Calculated properties

HfTaSe (P4/nmm), sheet, 1 layer
functional: r2SCAN+D3(BJ)
formation energy: -0.8 eV per atom

SnPdTe4 (P2_1/c)
functional: PBEsol
formation energy: -0.2 eV per atom

PtCu2 (P-3m1)
functional: TM
remark: doubtful: it includes the strain energy of another functional's geometry
formation energy: -0.1 eV per atom

PbIn5Cu4Ti6 (Amm2)
functional: PBEsol
formation energy: -0.1 eV per atom

MgKRbH4 (I4mm)
functional: r²SCAN
formation energy: -0.3 eV per atom

tantalum dioxide (TaO2) (I4_1/a)
functional: vdW-DF-cx
remark: doubtful: it includes the strain energy of another functional's geometry
formation energy: -2.8 eV per atom

Cu5Au (Cmmm)
functional: PET-MAD-S 1.6 (machine-learned potential)
formation energy: 0.0 eV per atom

SnP2O6F2 (P-3)
functional: SevenNet-l3i5+D3(BJ) (machine-learned potential)
formation energy: -2.2 eV per atom

ordered FeCo2In0.75Ga0.25 (Pm-3m)
functional: LDA
remark: doubtful: it includes the strain energy of another functional's geometry
formation energy: 0.0 eV per atom

BaO (P63/mmc)
functional: rVV10
remark: doubtful: it includes the strain energy of another functional's geometry
formation energy: -2.7 eV per atom
observed: BaO (Fm-3m): formation enthalpy -558.2 kJ/mol (298 K)

TiSi2-type Al2Ru
functional: LDA
remark: doubtful: it includes the strain energy of another functional's geometry
formation energy: -0.7 eV per atom

Ir2SrGe2 (I4/mmm)
functional: r2SCAN-L
remark: doubtful: it includes the strain energy of another functional's geometry
formation energy: -0.7 eV per atom

ordered BaMg0.75Zn0.25Ge (Imm2)
functional: r²SCAN
formation energy: -0.6 eV per atom

Al4PdSi (R-3m)
functional: r2SCAN-L
remark: doubtful: it includes the strain energy of another functional's geometry
formation energy: -0.3 eV per atom

Ti3NiAgAl (I4/mmm)
functional: GAM
remark: doubtful: it includes the strain energy of another functional's geometry
formation energy: 0.0 eV per atom

PtCoZr4 (I422)
functional: SOGGA
remark: doubtful: it includes the strain energy of another functional's geometry
formation energy: -0.5 eV per atom

Na4C4PN3 (Fmm2)
functional: PET-OMat-S (machine-learned potential)
formation energy: 0.0 eV per atom

ordered AgTa0.75Nb0.25O3 (Im-3m)
functional: PBEsol
formation energy: -2.0 eV per atom

Al2GaN2P (P3m1)
functional: r2SCAN+D3(BJ)
formation energy: -0.7 eV per atom

Hf3Zr5Au8In4 (Amm2)
functional: PBEsol
formation energy: -0.6 eV per atom

V3Se4 (C2/m)
functional: r²SCAN
formation energy: -0.9 eV per atom

Hf8B5C3 (I4/mmm)
functional: WC
remark: doubtful: it includes the strain energy of another functional's geometry
formation energy: -0.6 eV per atom

ZnRu5NiHf (Amm2)
functional: PBEsol
formation energy: 0.0 eV per atom

Fe4TaHf5 (P4/mmm)
functional: r²SCAN
formation energy: -0.1 eV per atom

TiMn2S4 (C2/m)
functional: BEEF-vdW
remark: doubtful: it includes the strain energy of another functional's geometry
formation energy: -0.9 eV per atom

ordered In0.5Ga1.5NAs (Cm)
functional: LDA
remark: doubtful: it includes the strain energy of another functional's geometry
formation energy: 0.0 eV per atom

Cd2Ac2AsPO2 (Imma)
functional: SevenNet-0 (machine-learned potential)
formation energy: -1.8 eV per atom

β-iron monoboride
functional: BLYP
remark: doubtful: it includes the strain energy of another functional's geometry
formation energy: -0.2 eV per atom
observed: formation enthalpy -71.13 kJ/mol (298 K)

NbKCsFrO4 (I-4)
functional: PBEsol
formation energy: -2.2 eV per atom

Pd2PtIrGe4 (Pm)
functional: PET-OMAD-S (machine-learned potential)
formation energy: -0.5 eV per atom

TaHf2Te6 (C2/m), free-standing 2D crystal, 1 layer
functional: rev-vdW-DF2
formation energy: -0.5 eV per atom

SnPd5As2 (Immm)
functional: mBEEF
remark: doubtful: it includes the strain energy of another functional's geometry
formation energy: -0.5 eV per atom